- gaseous BCl2I, name: dichloroiodoborane: PBE0-D3(BJ)//ωB97X-D3(BJ) IP_vert 9.86 eV, adiabatic ionisation energy 9.67 eV
- gaseous HfCl4, name: hafnium tetrachloride: CCSD(T)//ωB97X-D3(BJ) (remark: not checked against measurements) IP_vert 12.06 eV, adiabatic ionisation energy 11.51 eV, VEA 0.39 eV, electron affinity (adiabatic) 1.14 eV, E(neutral) − E(anion) at the anion's equilibrium geometry 2.25 eV
- gaseous ZrCl3(OCH2CF3), name: trichloro(2,2,2-trifluoroethoxo)zirconium: B2GP-PLYP-D3(BJ)//ωB97X-D3(BJ) (remark: not checked against measurements) IP_vert 11.80 eV, ionization energy (adiabatic, cation rearranged) 10.59 eV, VEA 0.39 eV, electron affinity (adiabatic) 1.23 eV, E(neutral) − E(anion) at the anion's equilibrium geometry 2.21 eV
- gaseous ScF2, name: scandium difluoride: CCSD(T)//ωB97X-D3(BJ) (remark: not checked against measurements) IP_vert 7.16 eV, VEA 1.31 eV, electron affinity (adiabatic) 1.35 eV, E(neutral) − E(anion) at the anion's equilibrium geometry 1.42 eV
- gaseous Mo(NtBu)Me2, name: (tert-butylimido)dimethylmolybdenum: ωB97M-V//ωB97X-D3(BJ) (remark: not checked against measurements) IP_vert 7.67 eV, adiabatic ionisation energy 6.39 eV, VEA 0.69 eV
- gaseous Se(NMe2), name: (dimethylamido)selenium: PBE0-D3(BJ)//ωB97X-D3(BJ) (remark: not checked against measurements) IP_vert 7.82 eV, adiabatic ionisation energy 7.80 eV, VEA 0.78 eV, electron affinity (adiabatic) 1.31 eV, E(neutral) − E(anion) at the anion's equilibrium geometry 1.65 eV
- gaseous Ir(PH3), name: (phosphine)iridium: B2GP-PLYP-D3(BJ)//ωB97X-D3(BJ) (remark: not checked against measurements) IP_vert 7.61 eV, adiabatic ionisation energy 7.49 eV, VEA 0.54 eV
- gaseous CoMe(CO)3, name: tricarbonyl(methyl)cobalt: ωB97M-V//ωB97X-D3(BJ) (remark: not checked against measurements; the double hybrid and the other functionals disagree; a ground state's spin is unsure) IP_vert 7.48 eV, adiabatic ionisation energy 7.05 eV, VEA 0.77 eV, electron affinity (adiabatic) 1.47 eV
- gaseous SnMe3(OPh), name: trimethyl(phenoxo)tin: r2SCAN-D4//ωB97X-D3(BJ) (remark: not checked against measurements) IP_vert 7.55 eV, adiabatic ionisation energy 7.19 eV, electron affinity (adiabatic) 0.32 eV, E(neutral) − E(anion) at the anion's equilibrium geometry 1.95 eV
- gaseous BaI2, name: barium diiodide: CCSD(T)//ωB97X-D3(BJ) (remark: not checked against measurements) IP_vert 8.65 eV, ionization energy (adiabatic, cation rearranged) 7.88 eV, electron affinity (adiabatic) 1.23 eV
- gaseous Zn(NEt2), name: (diethylamido)zinc: B2GP-PLYP-D3(BJ)//ωB97X-D3(BJ) (remark: not checked against measurements) IP_vert 7.33 eV, VEA 0.97 eV, electron affinity (adiabatic) 1.28 eV, E(neutral) − E(anion) at the anion's equilibrium geometry 1.60 eV
- gaseous W(O)H, name: hydridooxotungsten: PBE0-D3(BJ)//ωB97X-D3(BJ) (remark: not checked against measurements) IP_vert 8.43 eV, adiabatic ionisation energy 7.93 eV, VEA 1.28 eV, electron affinity (adiabatic) 1.30 eV, E(neutral) − E(anion) at the anion's equilibrium geometry 1.32 eV